Computed values

PBEsol + non-self-consistent spin-orbit coupling on rescaled r2SCAN geometries predicts that hafnium disilicide (No. 63) (remark: not checked against measurements) has a bulk ballistic G/A along [100] (T = 300 K) of 0.369 ×10¹⁵ S/m².
r²SCAN gives gold dialuminide (No. 225) (remark: not checked against measurements) a bulk ballistic G/A along [100] (T = 300 K) of 0.734 ×10¹⁵ S/m².
PBEsol + non-self-consistent spin-orbit coupling on rescaled r2SCAN geometries gives tantalum heminitride (No. 164) (remark: not checked against measurements) a bulk ballistic G/A along [2-1-10] (T = 300 K) of 0.655 ×10¹⁵ S/m².
PBEsol on rescaled r2SCAN geometries gives Mo3Al (Pm-3n) (remark: not checked against measurements) a bulk ballistic G/A along [1-10] (T = 300 K) of 0.485 ×10¹⁵ S/m².
PBEsol on rescaled r2SCAN geometries gives TaN (Fm-3m) (remark: not checked against measurements) a bulk ballistic G/A along [1-21] (T = 300 K) of 1.68 ×10¹⁵ S/m².